Computed values

Crystal  Method  Shortest bond from adsorbate Al to surface Co [Å]  Shortest bond from adsorbate Al to surface Al [Å]  Shortest bond from adsorbate C to surface Co [Å]  Shortest bond from adsorbate C to surface Al [Å]  Longest Al-C bond length within the adsorbate [Å]  Longest C-C bond length within the adsorbate [Å]
Al(C2H5)2(EtCp) adsorbed on Al/Co-terminated CoAl(110)  rev-vdW-DF2  2.41  2.56  2.06  2.24  2.25  1.54